DFT results

formula & symmetry & functional & shear modulus [GPa] & Young's modulus [GPa] \\
\hline
PtIr₃La₆ & P2₁/m & r2SCAN & 16 & 43 \\
Ir3Ge4 & C2/m & r2SCAN & 53 & 143 \\
Cr₃B₂ & P4/mbm & PBEsol & 217 & 531 \\
AlTiHf & P6₃/mmc & PBEsol & 56 & 146 \\